Computed values

amorphous SiO2 film surface with an areal OH density of 4.1/nm², reaction O-[C2H6ClSi]* + Hf(NMe2)4 → O-Hf(NMe2)3* + [C2H6ClSi]NMe2 (Hf(NMe2)4 = tetrakis(dimethylamido)hafnium) at a full inhibitor layer of dichlorodimethylsilane (bound by SiMe2Cl2 + H* → SiC2H6Cl* + HCl; 2.8 per nm²), in-plane cell area 1.45 nm²
functional: HSE06-D3(BJ)//r2SCAN+rVV10
remark: not checked against measurements; an unconfirmed saddle; one patch of a glass that a learned potential made; the slab has a lower form
transition-state energy relative to the separated reactants: 2.10 eV
transition-state energy relative to the adsorbed state: 2.85 eV

amorphous Al2O3 film surface with an areal OH density of 7.2/nm², reaction WF6 → WF5* + F* at a full inhibitor layer of bis(dimethylamino)dimethylsilane (bound by SiMe2(NMe2)2 + H* → SiC4H12N* + C2H7N; 1.8 per nm²), in-plane cell area 1.11 nm²
functional: optB88-vdW//r2SCAN+rVV10
remark: not checked against measurements; from a constrained structure, not a true saddle; one patch of a glass that a learned potential made; other bonds change too; the slab has a lower form; the top may be a constrained point on the way into the layer
transition-state energy relative to the separated reactants: -0.26 eV
inhibitor-induced shift in transition-state energy (inhibited minus uninhibited surface, each at its best site): 1.04 eV

amorphous Si3N4 with 4.3 NH2 and 4.3 NH per nm², reaction N-H* + MoO2Cl2 → N-MoO2Cl* + HCl at a full inhibitor layer of phenol (bound by phenol → C6H5O* + H*; 1.7 per nm²), 1.16 nm² cell
functional: rev-vdW-DF2//r2SCAN+rVV10
remark: not checked against measurements; its edge-sharing tetrahedra may be unusually reactive; one patch of a glass that a learned potential made; the slab has a lower form
transition-state energy relative to the separated reactants: 0.02 eV
transition-state energy relative to the adsorbed state: 1.21 eV
final-state energy with products adsorbed, relative to reactants at infinite separation: -0.29 eV
energy of the separated products relative to the separated reactants: 0.13 eV

bare (0001) face of ruthenium, reaction HfCpCl3 → C5H4Cl3Hf* + H* (by C-H scission; HfCpCl3 = trichloro(cyclopentadienyl)hafnium) at a full inhibitor layer of aniline (bound by aniline → C6H6N* + ½ H2; 1.9 per nm²), in-plane cell area 1.57 nm²
functional: optB88-vdW//r2SCAN+rVV10
remark: not checked against measurements
transition-state energy relative to the separated reactants: -0.91 eV
transition-state energy relative to the adsorbed state: 1.26 eV
inhibitor-induced shift in transition-state energy (inhibited minus uninhibited surface, each at its best site): 0.81 eV
final-state energy with products adsorbed, relative to reactants at infinite separation: -1.38 eV

bare W(110), reaction HfCp(NMe2)3 → Hf(C5H5)(NMe2)2* + NMe2* (HfCp(NMe2)3 = (cyclopentadienyl)tris(dimethylamido)hafnium) at a full inhibitor layer of trimethoxy(phenyl)silane (bound by SiPh(OMe)3 → SiC9H13O3* + ½ H2; 1.3 per nm²), 1.48 nm² cell
functional: optB88-vdW//r2SCAN+rVV10
remark: not checked against measurements; from a constrained structure, not a true saddle
transition-state energy relative to the separated reactants: 2.32 eV
transition-state energy relative to the adsorbed state: 3.73 eV
inhibitor-induced shift in transition-state energy (inhibited minus uninhibited surface, each at its best site): 4.55 eV